## amorphous InGaZnO$_4$ with a low mass density of 4.75 g cm⁻³, O atom (bonded to 2 In and 1 Zn; 3.97 Å from the defect) at an O vacancy (charge 0; the missing O was bonded to 1 In, 1 Ga and 2 Zn; nearest metals Zn at 2.1 Å, Ga at 2.2 Å, In at 2.3 Å, Zn at 2.4 Å and Zn at 3.0 Å)
LAK on r2SCAN geometries results
remark: such values missed their lab check; a learned potential made the glass
¹⁷O quadrupole coupling C_Q (eQV_zz/h): -5.07 MHz